| Crystal | Symmetry | System | measured | Theory | Remark | Result |
|---|---|---|---|---|---|---|
| PbCa2I6 | R-3m, rhombohedral | neutral I vacancy (site 3 of 3), 36 atoms per supercell | - | vdW-DF-cx | - | net spin moment of the cell 1 μB; largest spin moment on one atom 0.240 μB |
| Pd6MnCr | P4/mmm, tetragonal | - | - | GGA-PBEsol | - | density of states within about 0.4 eV of the Fermi level 1.163 states/eV per atom; spin polarisation near the Fermi level 37.83 %; largest spin moment on one atom 3.889 μB |
| In4SnTe5 | I4/mmm | - | - | HSE | doubtful: it includes the strain energy of another functional's geometry | formation energy -0.31 eV/atom |
| Co7Zr4Ge6 | Im-3m, cubic | Ga substitutional on Co (6-fold site), sublattice concentration 1/14 | - | HISS | - | density of states within about 0.4 eV of the Fermi level 0.544 states/eV per atom |
| Cu3Ni2Mg | R-3m, rhombohedral | (0001) facet, 18.8 Å thin film | - | BEEF-vdW | - | work function 4.31 eV |
| Mo6Ti | Fmmm, orthorhombic | (100) facet, 4.7 Å thin film | - | r²SCAN | - | mean distance to the nearest neighbour 2.506 Å; distance between the film's outermost nuclei 3.062 Å; shortest distance between two atoms 2.431 Å |
| Rh3Ru | Pm-3m, cubic | neutral Ru vacancy, 32 atoms per supercell | - | MS-PBEl | - | density of states within about 0.4 eV of the Fermi level 1.117 states/eV per atom |
| ZrMgK2Se2S2 | P2/m, monoclinic | - | - | PET-MAD-S 1.6 (machine-learned potential) | - | transverse speed of sound in a polycrystal 2.877 km/s; elastic Debye temperature 326.6 K |
| ZnIn2GeO6 | C2/m | neutral Zn vacancy, 40-atom cell | - | DFT-LDA | - | calculated widest gap near the Fermi level 0.993 eV; calculated gap between filled and empty levels 0.000 eV |
| InGaSeTe | P63mc | sheet, 3 layers | - | DFT-LDA | - | calculated smallest direct gap 0.651 eV |
| VTiO4 | P2_1/m, monoclinic | (010) facet, 11.0 Å thin film | - | r²SCAN | - | electron affinity 5.04 eV |
| C40 TaSi2 | P6_422, hexagonal | (11-20) facet, 10.3 Å thin film | - | HSE | doubtful: it includes the strain energy of another functional's geometry | surface energy 2.50 J/m2 |
| double perovskite CaHe2ZrF6 | - | (110) facet, 12.1 Å thin film | - | GGA-PBEsol | - | electron affinity 2.98 eV |
| Pd2Au2AgCu2 | C2/m | (001) surface, 17.7 Å film | - | r²SCAN | - | density of states within about 0.2 eV of the Fermi level 0.282 states/eV per atom |
| Lu2O3 | R-3c | (10-11) surface, 9.2 Å film | bulk Lu2O3 (cubic, Ia-3): band gap 5.8 eV | HSE03 | - | calculated band gap 3.86 eV |
| lacroixite (AlNaPO4F) | - | neutral O interstitial, 48-atom host supercell, chemical potentials taken from the elemental phases | - | r²SCAN | - | formation energy 2.50 eV |
| Sn4NiPd | P2_1/c, monoclinic | (010) facet, 3.5 Å thin film | - | r²SCAN+rVV10 | - | work function 4.37 eV |
| Zr3GeO8 | I-42m, tetragonal | Ir substitutional on Ge, sublattice concentration 1/4 | - | GGA-PBEsol | - | net spin moment of the cell 1 μB; largest spin moment on one atom 0.492 μB |
| Pb7S4Se3 | P1 | I substituting for Se (site 2 of 3), 1 in 6 | - | v2-sregTM | - | calculated widest gap near the Fermi level 0.375 eV; calculated gap between filled and empty levels 0.000 eV |
| Cu3Au-type Pt3Ti | - | Pd substitutional on Pt, sublattice concentration 1/24 | - | HISS | - | density of states within about 0.4 eV of the Fermi level 0.291 states/eV per atom |
| Zn9Mg2Ca | C2/m, monoclinic | (100) facet, 8.5 Å thin film | - | optB88-vdW | - | work function 3.47 eV |
| TaHfB4 | P6/mmm, hexagonal | neutral Ta vacancy, 54-atom host supercell, chemical potentials taken from the elemental phases | - | GGA-PBEsol | - | formation energy 1.84 eV |
| P2WO8 | P-1, triclinic | H substitutional on O (site 4 of 6), sublattice concentration 1/32 | - | optB88-vdW | doubtful | net spin moment of the cell 0.126 μB |
| Al3Fe4V | P4/mmm, tetragonal | Sn substitutional on Al (site 2 of 2), sublattice concentration 1/12 | - | r²SCAN | doubtful | net spin moment of the cell 6.383 μB |
| RaAs2O6 | P-31m, trigonal | (10-11) facet, 10.4 Å thin film | - | HSE | - | calculated band gap 4.82 eV |
| AlGaInN3 | Cc, monoclinic | Hg substitutional on In, sublattice concentration 1/6 | - | DFT-LDA | - | net spin moment of the cell 0.984 μB; largest spin moment on one atom 0.437 μB |
| Bi2BaLi4 | R-3m, rhombohedral | (10-11) facet, 12.4 Å thin film | - | HSE | - | mean distance to the nearest neighbour 2.918 Å; distance between the film's outermost nuclei 12.40 Å; shortest distance between two atoms 2.767 Å |
| Sc4CSeS2 | I4/mmm, tetragonal | - | - | BEEF-vdW | - | formation energy -1.51 eV/atom |
| ordered AlP0.5Sb0.5 | I-42d, tetragonal | As substitutional on Sb, sublattice concentration 1/16 | - | HSE | - | substitution energy -0.65 eV |
| Sn2TaS2Se4 | P3m1, trigonal | neutral Se vacancy (site 3 of 4), 36 atoms per supercell | - | r²SCAN+D3(BJ) | - | density of states within about 0.4 eV of the Fermi level 0.265 states/eV per atom |
| M-type GdTaO4 | C2/c | Zr substituting for Gd, 1 in 4 | - | r²SCAN0 | - | calculated gap between filled and empty levels 0.000 eV |
| PtCoW2 | I4/mmm, tetragonal | (100) facet, 3.8 Å thin film | - | r²SCAN | - | calculated band gap 0.00 eV |